otherwise hydrogen-terminated Si(111) surface, band of the Ge-Cl stretch of Cl bonded to Ge (one mode per cell) at the reacting site before the step Cl* + H* → HCl(g) (at two neighbouring top atoms (Ge-Cl and Ge-H)), 1.2 nm² cell / rev-vdW-DF2 (remark: not checked against measurements) / IR intensity per cell from the dynamic dipole normal to the surface 13 km/mol
α-cristobalite SiO2(101) with 4.9 single silanols per nm², band of the C-H stretch of CH bonded to two C and Ru (5 modes per cell) at the reacting site after the step O-H* + RuCpEt(CO)2 → O-Ru(C5H5)(CO)2* + C2H6, 1.6 nm² cell / r2SCAN+rVV10 (remark: not checked against measurements; the product may have lower forms) / IR intensity per cell from the dynamic dipole normal to the surface 7.7 km/mol
amorphous InGaZnO4 surface model (OH coverage = 6.9 nm⁻²), band of the O-H stretch of OH bonded to Ga (one mode per cell) at the reacting site before the step O-SiH3* + H2O → O-SiH2(OH)* + H2 (earlier: SiH3(NiPr2) binds at O-H and loses NiPr2 as HNiPr2), 1.2 nm² cell / PBEsol (remark: not checked against measurements; one small patch, and a learned potential made the glass; rough, from few k-points) / infrared intensity per cell, sum of the two in-plane polarizations 41 km/mol
bare Ru(0001), band of the antisymmetric Ru-C stretch of CH bonded to two C and Ru (mixed with the skeletal bend at CH bonded to two C and Ru; 2 modes per cell) at the reacting site after the step RuCp2 → C10H9Ru* + H* (RuCp2 dissociates at a C-H bond of a ring), 1.0 nm² cell / r2SCAN+rVV10 (remark: not checked against measurements; the product may have lower forms) / IR intensity per cell from the dynamic dipole normal to the surface 8.8 km/mol
β-Si3N4(0001) with 6.0 NH2/nm² and 6.0 NH/nm², band of the rock of CH2 bonded to two C (the higher in wavenumber of 2 such; one mode per cell) at the reacting site after the step Ru(chd)(CO)3 → Ru(chd)(CO)2* + CO (chd = 1,3-cyclohexadiene), 1.5 nm² cell / r2SCAN+rVV10 (remark: not checked against measurements; the product may have lower forms) / IR intensity per cell from the dynamic dipole normal to the surface 0.0 km/mol